DFT results

crystal & symmetry & case & method & result & expt. \\
\hline
AgCo2Sc & P4/mmm, No. 123 & - & LDA & net moment 0.42 μB/atom & - \\
zincblende BeS & F-43m, No. 216 & +2% biaxial strain in the (110) plane, other dimensions held & QSGW & theoretical band gap 5.00 eV & unstrained BeS (F-43m): band gap = 5.5 eV \\